When the transition state in the aqueous cleavage of the Si-H bond of SiH2(GeH3)-H (a cluster model of SiGe) by water (3 further explicit waters, in pure water, direct path with no adduct; at this point: Si-O forms, Si-H breaks and 4 H transfers) is calculated with ωB97M-V/SMD//B3LYP-D4, the Si-H Wiberg bond order (bond to the leaving group) is 0.60, the intrinsic atomic orbital charge on the central Si is 0.67 e, the intrinsic atomic orbital charge on the leaving H is -0.31 e and the Si-O Wiberg bond order (forming bond) is 0.45.

We ran r2SCAN + Boltzmann transport on Al-terminated CsCl-type NiAl(100) under a thin melt-quenched Si3N4 layer (layer atom density 48 per nm², sample mean (N = 2), simulation cell area 131 Å²) (remark: this method missed its lab check on pure metals; a learned potential made the layer) and found that its diffuseness 1 - p of electron scattering (share of drift momentum lost, 0 if specular) is 0.805 and its added resistivity times thickness per surface of a thick film is 9.15 μΩ cm nm.

When the reaction As (second layer) + Si (top layer) → As (top layer) + Si (second layer) (direct exchange between the top two layers; the two bonded atoms swap places directly, with no adatom or vacancy to help) on adsorbate-free Si(001)-(2×1) strained biaxially by +1.5% in the surface plane (2.44 nm² slab cell) is calculated with RPBE//r2SCAN+rVV10 (remark: not checked against measurements; a bare dimer is flat rather than buckled in some state; its electronic state is in doubt; on this stretched face a flat dimer may be lower), the activation barrier is 1.17 eV and the reverse barrier is 1.84 eV.

When an O atom (bonded to 1 H at 0.96 Å and 1 Si at 1.61 Å with an angle of 118°; 1.1 Å into the amorphous SiO2 from the interface) in a stack of a-SiO<sub>2</sub> on monolayer MoS<sub>2</sub> is calculated with HSE06 ΔSCF on HSE06+D3(BJ) geometries (remark: atoms' shifts narrowly missed their lab check; one small model of the interface), the core-level O 1s binding-energy shift (relative to the mean line inside the amorphous SiO2) is -0.60 eV.

We ran rev-vdW-DF2 on one zinc atom incorporated on the aluminum sublattice of Al<sub>3</sub>Sc at 4.9 Å below the Al/Sc-terminated (111) face and found that its height of Zn above the clean surface's top atoms is -4.92 Å, its displacement of Zn from the lattice site is 0.01 Å, its distance from Zn to the nearest Al is 2.87 Å, its distance from Zn to the nearest Sc is 2.88 Å, its Bader charge of Zn is -0.74 e and its largest displacement of a host atom is 0.02 Å.

We ran PBEsol ΔSCF on r2SCAN+rVV10 geometries on a C atom (in C3H9HfNO; bonded to 2 H, N and C) of the adsorbed product of the step (O)2Hf(NEtMe)2* + H2O → (O)2Hf(NEtMe)(OH)* + HNEtMe (earlier: Hf(NEtMe)4 binds at O-H and loses NEtMe as HNEtMe, then the grafted group loses NEtMe as HNEtMe to another O-H) on amorphous SiO<sub>2</sub> with 4.1 OH groups/nm² (surface coverage 0.69 nm⁻²) (remark: not checked against measurements; one small patch, and a learned potential made the glass; the surface is metastable, as it has a lower form; the product may have lower forms) and found that its core-level C 1s binding-energy shift (relative to C bonded to 2 H, N and C in gaseous Hf(NEtMe)4) is 0.03 eV.

We ran rev-vdW-DF2//r2SCAN+rVV10 on HCl on a β-Si<sub>3</sub>N<sub>4</sub>(0001) substrate with NH<sub>2</sub> and NH areal densities of 6.0 and 6.0 nm⁻², respectively (molecularly adsorbed at 0.67 per nm²) (remark: not checked against measurements; at best metastable, as a reacted form is lower in r2SCAN+rVV10) and found that its adsorption energy (negative if bound) is -0.13 eV.

We ran r2SCAN+rVV10 + SOC on substrate-free 1L 2H-WS<sub>2</sub> with one H adatom (remark: such values missed their lab check) and found that its transition level above valence band (0/-1) is 1.64 eV, its transition level below conduction band (0/-1) is 0.08 eV and its transition level relative to the vacuum level (0/-1) is -4.09 eV.

We ran r²SCAN on an O atom (bonded to 2 In and 1 Ga at 1.87 to 2.12 Å) (the lower in coupling of 2 such) in amorphous indium gallium oxide with an atomic In:Ga ratio of 3:1 (defect-free quenched configuration #1) (remark: such values missed their lab check; a learned potential made the glass) and found that its quadrupole coupling C_Q of ¹⁷O is 3.83 MHz and its field-gradient asymmetry η is 0.58.

We ran B2GP-PLYP-D3(BJ)//ωB97X-D3(BJ) on the gas-phase dissociative ionization e⁻ + GaF3(NHMe2) → GaF2(NHMe2) + F⁺ + 2 e⁻ (remark: not checked against measurements) and found that its thermochemical threshold energy at 0 K is 23.10 eV.

When off-center F on the Si site in NiSi<sub>2</sub> [#225] is calculated with r²SCAN (remark: not checked against measurements; the real crystal may never be dilute in its defects), the formation energy relative to that of F's most stable site (extreme Ni-rich limit, where a native defect costs no energy) is 0.00 eV, the formation energy relative to that of F's most stable site (extreme Si-rich limit, where a native defect costs no energy) is 0.64 eV and the formation energy relative to that of F's most stable site (chemical potentials midway between their two extremes) is 0.00 eV.

We ran r2SCAN+rVV10 on one Fe atom on free-standing pristine monolayer 1T-HfS2 (remark: not checked against measurements; may not be converged) and found that its barrier to pass through the sheet from where it lands is 3.21 eV.

We ran scalar-relativistic CCSD(T) on the gallium–cadmium neutral-atom pair in isolation (collision treated classically, repulsive wall only, lowest state found, as a function of relative translational energy) (remark: not checked against measurements) and found that its momentum-transfer cross section (at 100 eV) is 4.46 Å² and its momentum-transfer cross section (at 300 eV) is 2.87 Å².

We ran transition-state theory on r2SCAN+rVV10 on the reaction C2H3O2* + H2O → AcOH + OH* at a full inhibitor layer of acetic acid (bound by AcOH → C2H3O2* + ½ H2; 7.6 per nm²) on clean ruthenium (0001) surface (lateral cell area 1.57 nm², under 10 Pa of gas) (remark: this method missed its lab check on layers' densities and losses) and found that its log10 of the reverse rate constant in s⁻¹ (250 °C) is 12.7, its Arrhenius activation energy of desorption of the gaseous product (250 °C) is 1.01 eV, its log10 of the prefactor of desorption of the gaseous product in s⁻¹ (250 °C) is 19.2, its log10 of the rate constant of desorption of the gaseous product in s⁻¹ (250 °C) is 9.4 and its log10 of the reaction probability per collision (250 °C) is -12.8.

We ran transition-state theory on RPBE//r2SCAN+rVV10 on the reaction GeH3* + H* → GeH2* + H2(g) (elimination from an adsorbed fragment; the group's H leaves with the other site's H) at neighbouring atoms of two dimers in one row (Si-GeH3 and Si-H) on otherwise H-covered Si(001)-2×1 (2.36 nm² cell) (remark: not checked against measurements) and found that its log10 of the rate constant of crossing the barrier in s⁻¹ (400 °C) is -6.7, its log10 of the rate constant of crossing the barrier in s⁻¹ (600 °C) is -2.2, its log10 of the rate constant of crossing the barrier in s⁻¹ (800 °C) is 0.7 and its log10 of the rate constant of crossing the barrier in s⁻¹ (1000 °C) is 2.7.

We ran r2SCAN+rVV10//rev-vdW-DF2 on CF3C(O)2CHC(O)CF(O)O adsorbed on Cu(111) (remark: the same calculation in rev-vdW-DF2 missed its lab check) and found that its formation energy (against H2O(g), CH4(g), HF(g) and H2(g)) is 11.03 eV.

We ran r2SCAN on r2SCAN+rVV10 geometries on a surface Zr atom (bonded to 6 O, and to O of the adsorbate; 1.6 Å below the adsorbate-free surface's top heavy atom) beside reacted tBuCOOH (split into C5H9O2 (on Zr) and H (on O)) on hydroxylated monoclinic ZrO2(-111), with 4.5 bridging OH per nm² (coverage 0.75 per nm²) (remark: other products may be lower) and found that its Bader charge of Zr (ground state) is 2.66 e and its Bader charge of Zr (with the core hole, counting its charge) is 2.72 e.

We ran r²SCAN on S at the symmetric Σ9 (114)[1-10] tilt GB in Mo (bcc) (interstitial, 4.75 solute atoms/nm²) (remark: the solute changed the boundary's structure) and found that its shortest S-Mo distance is 2.34 Å, its Bader charge of the S solute is -1.23 e and its expansion normal to the boundary, relative to the clean one is 0.51 Å.

When RhCl(PF3) adsorbed on Rh(111) precovered with 6.0 Cl per nm² (1.01 nm² cell) is calculated with optB88-vdW//rev-vdW-DF2 (remark: the same calculation in rev-vdW-DF2 missed its lab check on clean surfaces; the layer rearranges into a higher form than its reference, and a lower one may exist; an adsorbed state may be short-lived), the formation energy (against Rh(s), HCl(g), HF(g), PH3(g) and H2(g)) is -2.10 eV and the change in adsorption energy from the clean surface (positive if weaker) is 1.34 eV.

We ran r2SCAN on r2SCAN+rVV10 geometries on a C atom (in C8H25N4Sn; bonded to 3 H and N; one of 8 alike) of reacted Sn(NMe2)4 (turned into C8H25N4Sn (with H from the slab, on Hf and O)) on amorphous HfO<sub>2</sub> with 6.7 OH groups/nm² (surface coverage 0.84 nm⁻²) (remark: one small patch, and a learned potential made the glass; other products may be lower) and found that its Bader charge of C (ground state) is 0.35 e, its Bader charge of C (with the core hole, counting its charge) is -0.72 e, its adsorbate's gain of Bader electrons with the core hole (which overstates the charge transfer) is 0.12 and its range of the initial-state C 1s shifts over the like atoms (highest less lowest) is 0.61 eV.

We ran ωB97M-V without VV10//ωB97X-D3(BJ) on gaseous Pt(O2CH)2 (name: bis(formato)platinum) and found that its dipole moment is 0.00 D.

We ran transition-state theory on r2SCAN+rVV10 on the reaction [C2H3O2]* + MoCl5 → Cl* + [C2H3O2]MoCl4* at a full inhibitor layer of acetic acid (bound by AcOH → C2H3O2* + ½ H2; 7.2 per nm²), less one molecule per cell, on clean platinum (111) surface (lateral cell area 1.67 nm², under 10 Pa of gas) (remark: not checked against measurements; a product has no bond to the surface, and might desorb; each molecule is taken to wait as the bound ion; the adsorbed precursor is ionized, so this holds only at about one per cell; the product can fall back, so it assumes a further step that takes 1 s; with estimated vibrations) and found that its log10 of the net rate per site in s⁻¹, ignoring competing reactions (250 °C) is -0.2, its log10 of the net rate per site in s⁻¹, ignoring competing reactions (400 °C) is -1.8 and its log10 of the net rate per site in s⁻¹, ignoring competing reactions (550 °C) is -3.9.

We ran PBEsol ΔSCF on r2SCAN+rVV10 geometries on a Cl atom (in ClMoO2; bonded to Mo) of the adsorbed product of the step N-H* + MoO2Cl2 → N-MoO2Cl* + HCl on AlN(10-10) fully covered with Al-NH<sub>2</sub> and N-H groups (one NH<sub>2</sub> per top Al, one H per top N) (surface coverage 1.08 nm⁻²) (remark: not checked against measurements; the product may have lower forms) and found that its core-level Cl 2p3/2 binding-energy shift (relative to Cl bonded to Mo in gaseous MoO2Cl2) is -3.97 eV.

When Zn on Ga's site in beta-Ga2O3 [C2/m] (in its lowest form at each charge) is calculated with DD-r2SCAN (remark: not checked against measurements), the lowest principal value of the elastic dipole (positive if it expands the crystal) (charge -1, Fermi level at the valence band top) is 3.8 eV, the middle principal value of the elastic dipole (positive if it expands the crystal) (charge -1, Fermi level at the valence band top) is 4.8 eV and the highest principal value of the elastic dipole (positive if it expands the crystal) (charge -1, Fermi level at the valence band top) is 6.1 eV.

When an O atom (bonded to 2 In and 2 Ga at 1.88 to 2.40 Å) in amorphous In-Ga-Zn oxide (In:Ga:Zn = 2:2:1) (defect-free, quenched sample 4) is calculated with LAK on r2SCAN geometries (remark: such values missed their lab check; a learned potential made the glass; the sign means little, as η is near 1), the quadrupole coupling C_Q of ¹⁷O is -1.28 MHz.

When interstitial O in amorphous In-Zn oxide (In:Zn = 1:1) (at a site where it rests at charge 0 as a peroxide ion, with O bonded to In at 2.19 Å, In at 2.23 Å, In at 2.30 Å, and O bonded to Zn at 1.99 Å, In at 2.27 Å) is calculated with HSE (remark: a learned potential made the glass; not checked against measurements, and a related check on crystals missed; a single hole may be bound too weakly; one site in one model; includes a lasting rearrangement of the glass), the effective correlation energy U is -0.84 eV.

When the gas-phase dissociation AlH(NEt2)⁺ → Al(NEt2)⁺ + H is calculated with ωB97M-V//ωB97X-D3(BJ) (remark: not checked against measurements), the dissociation energy at 0 K is 3.38 eV.

When an O atom (bonded to 3 In and 1 Ga at 1.95 to 2.18 Å) in amorphous indium gallium oxide with an atomic In:Ga ratio of 2:1 (defect-free quenched configuration #2) is calculated with LAK on r2SCAN geometries (remark: such values missed their lab check; a learned potential made the glass), the quadrupole coupling C_Q of ¹⁷O is -1.76 MHz.

When the germanium–silver neutral-atom pair in isolation (lowest electronic state found, positive when Ag carries the partial positive charge) is calculated with scalar-relativistic r2SCAN, the dipole moment (0.7 Å apart) is -2.16 D, the dipole moment (0.8 Å apart) is -1.71 D, the dipole moment (0.9 Å apart) is -0.71 D, the dipole moment (1 Å apart) is -1.30 D, the dipole moment (1.1 Å apart) is -0.76 D and the dipole moment (1.2 Å apart) is -0.37 D.

When the sulfur–arsenic neutral-atom pair in isolation (lowest electronic state found, unrestricted calculation) is calculated with scalar-relativistic MP2 (remark: unlike r2SCAN's), the net number of unpaired spins (0.4 Å apart) is 1 and the net number of unpaired spins (0.6 Å apart) is 1.

When the aqueous cleavage of the Si-Br bond of Si(SiH3)3-Br (a cluster model of silicon after a halogen's etch) by water (3 further explicit waters, in pure water, associative path) is calculated with PBE0-D3(BJ)/SMD//B3LYP-D4 (remark: this method missed its lab check; no saddle was found, so a constrained structure stands in for it), the Gibbs energy of the first transition state relative to the separated reactants (Si-O forms, 25 °C) is 26.8 kJ/mol.

When the gas-phase reaction Rh(EtCp)(chd) → Rh(chd) + EtCp (chd: 1,3-cyclohexadiene) is calculated with a collision-limit estimate on ωB97M-V//PBE0-D3(BJ) (remark: not checked against measurements; unsure, as CCSD(T) disagrees; a structure keeps a stray imaginary mode), the log10 of an upper bound on the high-pressure rate constant in s⁻¹ (200 °C) is -26.2, the log10 of an upper bound on the high-pressure rate constant in s⁻¹ (300 °C) is -17.9 and the log10 of an upper bound on the high-pressure rate constant in s⁻¹ (400 °C) is -12.1.